DFT results

GaNi2La2 [Cmmm], (100)-oriented surface, 5.9 Å thick layer | optB88-vdW | density of states within about 0.2 eV of the Fermi level 0.964 states/eV per atom